Within r²SCAN, substitutional Mn on the Al site of the Σ9(221)[1-10] symmetric tilt grain boundary in CsCl-type NiAl (4.06 solutes per nm² of boundary) (remark: a lower structure may exist) is found to have a d_min(Mn-Ni) of 2.46 angstrom, a d_min(Mn-Al) of 2.64 angstrom, a Bader charge of the Mn solute of 0.53 e, an expansion normal to the boundary relative to the clean boundary of -0.07 angstrom and a magnetic moment of the Mn solute of 3.62 Bohr magnetons.